DFT results

- Si(001)-2×1 topped by a layer of Ge and otherwise clean, reaction CH2CH(CH3)2* → H* + CH2C(CH3)2(g) (β-hydride elimination; the group's β H atom goes to a surface Ge atom that is two bonds from its site) at the two atoms of one dimer (Ge-CH2CH(CH3)2 and Ge-H), 2.36 nm² surface cell: r2SCAN+rVV10 (remark: not checked against measurements; a state with two lone dangling bonds may have a lower, spin-polarized form) reaction barrier 1.34 eV, reverse barrier from the adsorbed products 0.55 eV, overall barrier for reaction and desorption, taken as the largest uphill energy difference from any earlier to any later state 1.78 eV
- a-SiO$_{2}$ (4.1 OH/nm²), reaction O-H* + O-Nb(OEt)4* → (O)2Nb(OEt)3* + EtOH (later ligand exchange; following O-H* + Nb(OEt)5 → O-Nb(OEt)4* + EtOH; the grafted Nb is bonded to one O and one OH of the surface), 1.45 nm² surface cell: r2SCAN+rVV10 (remark: this method missed its lab check on barriers; one patch of a glass that a learned potential made) reaction barrier 0.34 eV, reverse barrier from the adsorbed products 0.92 eV, overall barrier for reaction and desorption, taken as the largest uphill energy difference from any earlier to any later state 1.42 eV
- ScF$_{3}$(100) surface at a six-coordinate site, ligand transfer F* + Hacac → acac* + HF, which hands acac to a top Sc atom (originally bonded to 6 F), surface unit cell of 1.62 nm²: rev-vdW-DF2//r2SCAN+rVV10 (remark: r2SCAN+rVV10 missed its lab check on barriers; a higher saddle may lie on the way; a lower path may exist; the barrier may be largely the molecule's release from another site; the saddle covers only part of the step) energy barrier from the adsorbed state 0.79 eV, relative energy of the transition state, with the separated reactants as zero -0.83 eV, reverse barrier from the adsorbed products 0.13 eV
- (100) HfF$_{4}$, ligand transfer F* + SnCl4 → Cl* + SnFCl3, which hands Cl to a top Hf atom (originally bonded to 6 F), surface unit cell of 1.52 nm²: rev-vdW-DF2//r2SCAN+rVV10 (remark: r2SCAN+rVV10 missed its lab check on barriers; a higher saddle may lie on the way) energy barrier from the adsorbed state 0.47 eV, relative energy of the transition state, with the separated reactants as zero -0.01 eV, reverse barrier from the adsorbed products 0.06 eV, effective barrier including desorption, defined as the largest rise from any state to a later state 1.07 eV